Simulation summary

According to DFT-HSE06, the (010) facet of CdMgSSe (Cm, monoclinic) (8.3 Å thick layer) has a theoretical minimum direct band gap of 3.218 eV.
According to DFT-r2SCAN, a neutral Cu-on-Ge antisite (site 1 of 3) in La2Cu3GaGe4 (P-4m2) (30-atom cell) has a DOS within ~0.4 eV of E_F of 0.288 states/eV per atom.
According to HSEsol, a neutral Sc vacancy (V_Sc) (site 2 of 2) in Sc₂SbS (R3m, rhombohedral) (calculated in a cell of 28 atoms) has a DOS within ~0.4 eV of E_F of 0.439 states/eV per atom.
According to DFT-PBEsol, neutral antisite Pd on the Ag sublattice (Pd_Ag) (next to 8 Ba) in Ag₅PdBa₆ (C2/m, monoclinic) (calculated in a cell of 36 atoms) has a DOS within ~0.4 eV of E_F of 0.729 states/eV per atom.
According to DFT-HSE06, the (100) facet of TaHfVO₆ (P4₂nm, tetragonal) (4.7 Å thick layer) has a valence band maximum below the vacuum level of 6.36 eV.
At the DFT-r2SCAN level, the (110) facet of SnTaTi₂ (P4/mmm, tetragonal) (4.8 Å thick layer) shows a mean nearest-neighbor separation of 2.729 angstrom, a film thickness (nucleus to nucleus) of 3.146 angstrom and a shortest interatomic distance d_min of 2.659 angstrom.
At the DFT-HSE06 level, the (112̄0) facet of PtMnGe (P6̄m2, hexagonal) (8.5 Å thick layer) (remark: doubtful) shows a work function φ of 4.57 eV.
At the DFT-r2SCAN level, a (0001) slab of SnGa₂Mn₂ (thickness t ≈ 15 Å (ordered-cell indices), Pb substitution at the outermost Ga sites) shows a net spin moment of 1.18 μ_B/atom.